Simulation summary

Mg<sub>3</sub>Bi<sub>2</sub>, (0001) slab, about 14 Å thick, with As for the outermost Bi; HSE; calculated electronic band gap 0.8 eV
In<sub>7</sub>GaP<sub>6</sub>As<sub>2</sub> [#6], neutral In vacancy defect (site 7 of 7), 32-atom cell, from the pure elements; MACE-MPA-0 (machine-learned potential); defect formation enthalpy ΔH<sub>f</sub> 2.4 eV
BaPd<sub>2</sub>Au(11-20) slab [#166], 9.2 Å film; r²SCAN+SOC; surface energy per unit area 1.0 J/m2
MgFe6Ge6 [P6/mmm], (10-11) surface, 11.3 Å film; GGA-PBEsol; workfunction 4.7 eV
ullmannite NiSbS, As-on-Sb substitution, 1 in 8; LDA; average DOS within approximately ±0.4 eV of the Fermi level 0.485 states/eV per atom
Rb<sub>2</sub>CuCl<sub>2</sub>Br<sub>2</sub>(001) slab [#64], 7.1 Å film; r²SCAN; surface energy per unit area 0.2 J/m2
Ti<sub>2</sub>CrCN<sub>2</sub> [#71]; r²SCAN+rVV10; average DOS within approximately ±0.2 eV of the Fermi level 0.215 states/eV per atom; spin polarization near E<sub>F</sub> -35.26 %; maximum local spin moment 2.307 Bohr magnetons
GaAlCl4 [P21/c]; GGA-PBEsol; minimum interatomic distance 2.154 Å
LaRhSb2 [C2/m], Pd substituting for Rh, 1 in 8; GGA-PBEsol; substitutional energy -0.1 eV
Rh<sub>2</sub>CuAl(110) slab [#225], 4.2 Å film; HSE; workfunction 4.9 eV
MgNiSi [#129], neutral native Mg interstitial, 48-atom cell, from the pure elements; MS-B86bl (remark: doubtful: it includes the strain energy of another functional's geometry); defect formation enthalpy ΔH<sub>f</sub> 1.4 eV
B11 TiAg, Ta-on-Ti substitution, 1 in 16; PET-MAD-S 1.6 (machine-learned potential); substitutional energy 0.4 eV